LaTi2AlO6 in Pmc21, neutral Al vacancy, 40-atom cell, from the pure elements; DFT (PBEsol); energy of formation: -0.37 eV
In2Te5 in C2/m, #12, nanosheet, 1-layer; r2SCAN+D3(BJ); electron affinity (EA): 3.84 eV